Relaxed structures from a DFT study of Sc on Hf's site next to interstitial H in HfO2 (Pca21)

They can include metastable forms, forms that only their symmetry keeps from distorting, and reference structures, such as a clean host or a free molecule. Many lattices were held, and may come from another functional. Learned potentials proposed many of the starting structures, and made any amorphous part.

A supercell with the defect (1 H, 31 Hf, 64 O and 1 Sc atoms, charge -2), relaxed in r2SCAN:
97
Lattice="10.4922 0 0 0 5.0301 10.1176 5.2461 -10.0602 0" pbc="T T T"
Hf 5.403 -8.928 -0.001
Hf 8.014 -6.233 0.015
Hf 5.392 -3.853 0.012
Sc 10.651 -3.831 0.028
Hf 8.207 -1.218 0.073
H 10.127 -1.358 0.51
O 3.989 -4.817 1.25
O 6.615 -5.237 1.267
O 11.866 -5.241 1.26
O 9.218 -4.821 1.265
O 6.638 -0.235 1.261
O 1.436 -0.138 1.259
O 4.031 0.198 1.264
O 9.165 0.407 1.323
O 5.952 -7.882 1.81
O 11.172 -7.901 1.808
O 8.57 -7.187 1.84
O 3.312 -2.146 1.823
O 13.763 -7.117 1.871
O 5.903 -2.905 1.879
O 11.197 -2.897 1.924
O 8.503 -2.134 1.919
Hf 10.301 -1.151 2.445
Hf 5.059 -6.2 2.507
Hf 10.315 -6.171 2.498
Hf 7.681 -3.889 2.536
Hf 12.919 -3.853 2.514
Hf 5.084 -1.163 2.531
Hf 2.469 1.173 2.539
Hf 7.659 1.193 2.535
O 6.476 -5.233 3.788
O 11.704 -5.209 3.779
O 3.87 -4.8 3.776
O 9.09 -4.841 3.798
O 1.23 -0.207 3.766
O 6.467 -0.185 3.814
O 3.857 0.2 3.802
O 9.083 0.202 3.809
O 12.398 -7.871 4.342
O 15.054 -7.189 4.309
O 1.938 2.155 4.335
O 9.812 -7.192 4.361
O 7.182 -2.867 4.374
O 12.454 -2.886 4.396
O 9.808 -2.152 4.359
O 4.565 -2.143 4.369
Hf 13.286 -6.171 4.992
Hf 5.433 -3.848 5.047
Hf 10.662 1.151 5.025
Hf 8.058 -6.221 5.061
Hf 10.666 -3.834 5.056
Hf 2.807 -1.17 5.067
Hf 8.061 -1.156 5.084
Hf 5.456 1.181 5.109
O 6.663 -5.212 6.3
O 11.906 -5.225 6.302
O 9.286 -4.844 6.319
O 14.52 -4.819 6.31
O 11.911 -0.194 6.309
O 4.047 0.191 6.335
O 9.328 0.196 6.346
O 6.707 -0.16 6.363
O 8.554 2.872 6.696
O 0.743 2.187 6.784
O 5.945 -2.858 6.881
O 11.202 -2.883 6.896
O 3.326 -2.156 6.904
O 8.585 -2.198 6.864
O 5.973 2.166 6.938
O 3.339 2.855 6.877
Hf 15.538 -6.243 7.525
Hf 10.336 -6.196 7.589
Hf 7.692 -3.87 7.578
Hf 12.948 -3.872 7.591
Hf 5.098 -1.153 7.608
Hf 10.32 -1.181 7.625
Hf 2.421 1.169 7.601
Hf 7.812 1.285 7.721
O 6.445 -5.266 8.827
O 11.726 -5.225 8.828
O 9.076 -4.85 8.846
O 11.718 -0.208 8.838
O 9.011 0.015 8.832
O 14.375 -4.884 8.854
O 6.436 -0.169 8.881
O 3.828 0.202 8.854
O 9.508 2.521 8.95
O 7.148 -2.891 9.389
O 12.435 -2.887 9.418
O 4.545 -2.167 9.43
O 9.791 -2.224 9.43
O 1.872 2.199 9.383
O 4.526 2.874 9.414
O 7.122 2.182 9.514
Hf 10.684 -3.904 10.113
Hf 13.255 -1.157 10.115
Hf 2.777 3.854 10.107

A supercell with the defect (1 H, 31 Hf, 64 O and 1 Sc atoms, charge -2), relaxed in HSE06:
97
Lattice="10.4922 0 0 0 5.0301 10.1176 5.2461 -10.0602 0" pbc="T T T"
Hf 5.399 -8.926 0.007
Hf 10.681 -8.928 0.004
Hf 8.012 -6.236 0.022
Hf 13.255 -6.19 0.005
Hf 5.392 -3.847 0.019
Sc 10.658 -3.831 0.039
Hf 8.208 -1.222 0.082
H 10.133 -1.345 0.506
O 6.625 -5.228 1.271
O 11.876 -5.232 1.266
O 4 -4.825 1.254
O 9.228 -4.833 1.268
O 6.648 -0.225 1.264
O 1.443 -0.13 1.261
O 4.041 0.187 1.267
O 9.17 0.401 1.335
O 5.959 -7.872 1.798
O 11.182 -7.891 1.799
O 8.578 -7.199 1.828
O 3.321 -2.157 1.81
O 13.771 -7.125 1.858
O 5.914 -2.893 1.866
O 11.211 -2.886 1.909
O 8.516 -2.15 1.905
Hf 10.301 -1.156 2.448
Hf 5.058 -6.204 2.514
Hf 10.315 -6.175 2.506
Hf 7.681 -3.889 2.545
Hf 12.92 -3.849 2.522
Hf 5.085 -1.166 2.537
Hf 2.467 1.175 2.545
Hf 7.663 1.195 2.54
O 6.463 -5.221 3.791
O 11.694 -5.199 3.784
O 9.078 -4.854 3.801
O 3.857 -4.813 3.783
O 1.216 -0.194 3.767
O 6.455 -0.175 3.815
O 3.843 0.187 3.802
O 9.071 0.191 3.816
O 7.176 -7.894 4.324
O 12.392 -7.861 4.333
O 15.046 -7.201 4.297
O 9.801 -2.165 4.345
O 9.805 -7.203 4.35
O 7.173 -2.858 4.363
O 12.447 -2.876 4.385
O 4.559 -2.155 4.356
Hf 13.287 -6.176 5.004
Hf 10.662 1.153 5.031
Hf 8.058 -6.226 5.069
Hf 5.433 -3.847 5.056
Hf 10.668 -3.83 5.064
Hf 2.81 -1.175 5.074
Hf 8.063 -1.162 5.09
Hf 5.459 1.185 5.115
O 6.678 -5.201 6.303
O 11.921 -5.214 6.307
O 9.3 -4.855 6.323
O 14.535 -4.833 6.319
O 11.929 -0.18 6.309
O 4.065 0.178 6.336
O 9.346 0.18 6.346
O 6.723 -0.148 6.365
O 8.566 2.858 6.693
O 0.748 2.196 6.777
O 11.211 -2.871 6.884
O 5.953 -2.847 6.87
O 3.335 -2.167 6.892
O 8.594 -2.21 6.853
O 5.98 2.179 6.925
O 3.346 2.844 6.865
Hf 15.538 -6.251 7.54
Hf 10.334 -6.199 7.597
Hf 7.692 -3.867 7.585
Hf 12.947 -3.867 7.599
Hf 5.097 -1.158 7.616
Hf 10.319 -1.184 7.633
Hf 2.421 1.173 7.608
Hf 7.809 1.286 7.727
O 6.433 -5.253 8.83
O 11.703 -5.204 8.825
O 9.06 -4.861 8.85
O 11.707 -0.198 8.841
O 8.994 0.005 8.829
O 14.36 -4.891 8.862
O 6.421 -0.158 8.885
O 3.815 0.192 8.857
O 9.507 2.518 8.958
O 7.137 -2.879 9.378
O 12.424 -2.874 9.408
O 4.535 -2.177 9.418
O 9.781 -2.233 9.418
O 1.864 2.211 9.37
O 4.515 2.863 9.402
O 7.113 2.196 9.496
Hf 2.774 3.85 10.113

A supercell with the defect (1 H, 31 Hf, 64 O and 1 Sc atoms, charge -2), relaxed in PBEsol:
97
Lattice="10.4922 0 0 0 5.0301 10.1176 5.2461 -10.0602 0" pbc="T T T"
Hf 5.403 -8.941 0
Hf 8.015 -6.235 0.013
Hf 5.393 -3.856 0.01
Sc 10.655 -3.837 0.024
Hf 8.205 -1.213 0.067
H 10.143 -1.327 0.486
O 6.615 -5.239 1.271
O 11.864 -5.242 1.264
O 3.988 -4.816 1.254
O 9.22 -4.821 1.268
O 6.635 -0.235 1.269
O 1.438 -0.14 1.267
O 4.029 0.2 1.27
O 9.159 0.41 1.331
O 5.951 -7.887 1.811
O 11.17 -7.899 1.803
O 8.569 -7.185 1.838
O 3.315 -2.146 1.821
O 13.762 -7.116 1.871
O 5.906 -2.905 1.876
O 11.198 -2.89 1.904
O 8.513 -2.136 1.904
Hf 10.3 -1.144 2.443
Hf 5.057 -6.2 2.505
Hf 10.314 -6.169 2.497
Hf 7.681 -3.888 2.531
Hf 12.915 -3.853 2.51
Hf 5.082 -1.162 2.53
Hf 2.469 1.175 2.539
Hf 7.652 1.194 2.536
O 6.478 -5.234 3.791
O 11.703 -5.207 3.783
O 3.871 -4.796 3.779
O 9.091 -4.838 3.802
O 1.231 -0.208 3.772
O 6.466 -0.186 3.821
O 3.858 0.202 3.809
O 9.083 0.204 3.814
O 12.396 -7.871 4.343
O 15.053 -7.186 4.31
O 9.805 -2.152 4.35
O 1.937 2.154 4.337
O 9.811 -7.191 4.358
O 7.181 -2.865 4.367
O 12.451 -2.886 4.39
O 4.564 -2.142 4.367
Hf 13.288 -6.167 4.989
Hf 5.435 -3.85 5.043
Hf 10.663 1.15 5.024
Hf 8.059 -6.219 5.06
Hf 10.665 -3.833 5.054
Hf 2.808 -1.17 5.066
Hf 8.062 -1.156 5.083
Hf 5.455 1.18 5.11
O 6.661 -5.215 6.304
O 11.904 -5.227 6.307
O 9.284 -4.842 6.324
O 14.518 -4.818 6.312
O 11.908 -0.197 6.315
O 4.045 0.191 6.342
O 6.707 -0.161 6.37
O 9.326 0.197 6.351
O 8.554 2.875 6.698
O 0.742 2.183 6.786
O 5.947 -2.861 6.877
O 11.202 -2.884 6.893
O 3.327 -2.156 6.901
O 8.587 -2.197 6.862
O 5.973 2.163 6.938
O 3.34 2.856 6.875
Hf 15.536 -6.243 7.523
Hf 10.335 -6.196 7.588
Hf 7.691 -3.872 7.577
Hf 12.946 -3.872 7.588
Hf 5.097 -1.156 7.608
Hf 10.32 -1.179 7.623
Hf 2.421 1.167 7.599
Hf 7.812 1.285 7.722
O 6.449 -5.272 8.831
O 11.731 -5.23 8.835
O 11.72 -0.21 8.846
O 9.018 0.021 8.84
O 14.376 -4.879 8.853
O 9.079 -4.85 8.851
O 6.441 -0.173 8.887
O 3.831 0.2 8.86
O 9.508 2.524 8.956
O 7.146 -2.896 9.387
O 12.432 -2.888 9.414
O 4.544 -2.171 9.429
O 9.787 -2.224 9.426
O 1.872 2.193 9.381
O 4.525 2.873 9.411
O 7.121 2.181 9.511
Hf 10.683 -3.906 10.111
Hf 13.259 -1.16 10.114
Hf 2.777 3.85 10.106

A supercell with the defect (1 H, 31 Hf, 64 O and 1 Sc atoms, charge -2), relaxed in RPBE:
97
Lattice="10.4922 0 0 0 5.0301 10.1176 5.2461 -10.0602 0" pbc="T T T"
Hf 8.019 -6.231 0.004
Hf 5.394 -3.86 0.001
Sc 10.644 -3.834 0.013
Hf 8.209 -1.213 0.061
H 10.134 -1.353 0.5
O 11.849 -5.252 1.247
O 3.973 -4.803 1.241
O 6.602 -5.251 1.258
O 9.207 -4.801 1.256
O 1.428 -0.15 1.257
O 6.623 -0.25 1.257
O 4.017 0.213 1.258
O 9.152 0.42 1.307
O 5.938 -7.902 1.833
O 11.152 -7.916 1.821
O 3.295 -2.127 1.844
O 8.552 -7.164 1.858
O 13.745 -7.1 1.893
O 5.885 -2.924 1.9
O 11.172 -2.912 1.932
O 8.49 -2.111 1.934
Hf 10.302 -1.144 2.438
Hf 5.058 -6.197 2.497
Hf 10.314 -6.165 2.486
Hf 7.681 -3.887 2.522
Hf 12.914 -3.854 2.499
Hf 5.082 -1.161 2.522
Hf 2.471 1.173 2.531
Hf 7.651 1.193 2.528
O 6.494 -5.25 3.781
O 11.716 -5.221 3.769
O 3.885 -4.78 3.765
O 9.105 -4.822 3.791
O 1.249 -0.224 3.763
O 6.481 -0.201 3.81
O 3.876 0.218 3.799
O 9.098 0.218 3.799
O 15.07 -7.169 4.328
O 12.41 -7.889 4.358
O 9.827 -7.173 4.378
O 7.198 -2.883 4.39
O 12.467 -2.904 4.411
O 4.58 -2.122 4.391
O 9.822 -2.129 4.38
O 1.954 2.136 4.356
Hf 13.288 -6.165 4.976
Hf 5.435 -3.85 5.034
Hf 10.664 -3.836 5.045
Hf 10.664 1.149 5.016
Hf 8.059 -6.216 5.051
Hf 2.805 -1.167 5.057
Hf 8.06 -1.152 5.074
Hf 5.452 1.176 5.101
O 6.646 -5.227 6.294
O 11.887 -5.243 6.295
O 9.268 -4.828 6.313
O 14.502 -4.8 6.298
O 11.887 -0.214 6.306
O 4.023 0.209 6.331
O 9.304 0.218 6.344
O 6.686 -0.179 6.358
O 8.536 2.892 6.705
O 0.733 2.171 6.795
O 5.929 -2.879 6.899
O 11.184 -2.905 6.916
O 8.569 -2.179 6.883
O 3.31 -2.137 6.924
O 3.326 2.874 6.897
O 5.96 2.142 6.962
Hf 15.536 -6.236 7.509
Hf 10.339 -6.195 7.579
Hf 7.692 -3.874 7.569
Hf 12.948 -3.876 7.579
Hf 5.097 -1.151 7.597
Hf 10.321 -1.178 7.613
Hf 2.419 1.166 7.592
Hf 7.815 1.282 7.714
O 6.461 -5.288 8.822
O 11.757 -5.255 8.829
O 14.393 -4.869 8.84
O 9.097 -4.836 8.84
O 11.733 -0.222 8.834
O 9.041 0.036 8.839
O 3.846 0.216 8.848
O 6.46 -0.187 8.872
O 9.517 2.53 8.95
O 7.166 -2.912 9.406
O 12.451 -2.907 9.434
O 9.806 -2.208 9.447
O 1.882 2.176 9.406
O 4.542 2.89 9.434
O 4.562 -2.149 9.45
O 7.139 2.161 9.539
Hf 5.407 -3.904 10.108
Hf 10.687 -3.912 10.1
Hf 13.257 -1.157 10.104
Hf 2.777 3.852 10.098
